DFT results

At the r2SCAN level, Si replacing Hf complexed with Sr replacing Hf in monoclinic HfO2 (remark: some electrons of Si_Hf–Sr_Hf(-4) may be the host's own) shows a trap level Et − Ev (2-/4-) of 4.71 eV.

At the HSE06 level, the (101) surface of NbN [I41md] (ending in N over Nb, from the bulk band edges) shows an IP of 4.64 eV.

At the HSE06 level, Sb replacing Si complexed with a Ge-site vacancy in zincblende SiGe (ordered arrangement of the alloy atoms) (remark: Sb_Si–v_Ge(-1) can rearrange into a lower defect; Sb_Si–v_Ge can rearrange into a lower defect; v_Ge(-2) can rearrange into a lower defect) shows a binding energy Eb for (Sb_{Si}-V_{Ge}) (q = -1) from Sb_{Si} (q = +1) + V_{Ge} (q = -2) (energy released on pairing) of 1.90 eV.

According to r2SCAN with HSE06 band edges, H in an interstitial position in SrZn2As2 [P-3m1] (in the growth regime where the defect forms most readily) has an energy of formation for net charge +1 with the electron chemical potential at the VBM of 1.30 eV, an energy of formation for net charge 0 with the electron chemical potential at the VBM of 2.06 eV and an energy of formation for net charge -1 with the electron chemical potential at the VBM of 2.13 eV.

According to HSE06, a randomly substituted solid solution of ScNb0.65Ta0.35O4 [P2/c] has a calculated Eg (with SOC) of 5.25 eV, a calculated lowest direct bandgap of 5.26 eV and a calculated bandgap bowing coefficient b of 0.61 eV.

At the r2SCAN level, the (001) surface plane of CoNiSi4 [P4/mmm] (Ni termination above 2 Si) shows an E_vac − EF of 4.19 eV.

According to r2SCAN, a neutral Zr-site vacancy in Zr5Ge4 [P41212] (Wyckoff position 4a at (0.17, 0.17, 0), Zr-rich limit) has a defect formation energy without geometry optimisation of 3.00 eV and a total moment difference (final − initial) of 0.0 μB.

According to HSE06, O on Se's site next to O on Se's site in 2H-WSe2 [P63/mmc] has a net spin moment at charge 0 of 0 μB.

According to HSE06, the (100) surface plane of dittmarite-type NH4CoPO4·H2O (O termination above 2 H, from the bulk band edges) has an EA of 2.06 eV.

According to r2SCAN+rVV10 with HSE06 band edges, H in an interstitial position in Bi6TeO12 [R-3] (in the growth regime where the defect forms most readily) (remark: further charges may be stable) has an energy of formation for net charge +1 with the electron chemical potential at the VBM of -1.36 eV and an energy of formation for net charge -1 with the electron chemical potential at the VBM of 3.36 eV.

At the r2SCAN+rVV10 level, the (110) surface of Rb2SnAs2 [Ibam] (ending in Rb over As, from the bulk band edges) shows an IP of 2.26 eV.

According to RPA+ on r2SCAN's orbitals, interstitial Zn (Zn_{i}) diffusion in GaAs (charge state 0) has a three-dimensional diffusion barrier of 1.24 eV.

At the r2SCAN level, TaVMn [Cmcm] shows a ΔEf of -0.09 eV/atom.

At the HSE06 level, a randomly substituted solid solution of InAlP (In content 10.8%) [F-43m] shows a calculated Eg (with SOC) of 2.26 eV and a calculated bandgap bowing coefficient b of 0.10 eV.

At the r2SCAN+rVV10 with HSE06 band edges level, H in an interstitial position in Sn3F8 [P21/c] shows a trap level Et − Ev (+/-) of 2.49 eV and a trap depth Ec − Et (+/-) of 2.01 eV.

According to HSE06, a N-site vacancy complexed with H in an interstitial position in AlN (remark: the atom fills the vacancy) has a net spin moment at charge +2 of 0 μB.